First-principles data

1. In$_2$Al$_3$As$_4$Bi (space group I$\bar{4}$m2): B1WC computed E$_g$ 0.94 eV
2. La$_2$IrIn$_8$ (space group P4/mmm): DFT (LDA) computed E$_g$ 0.00 eV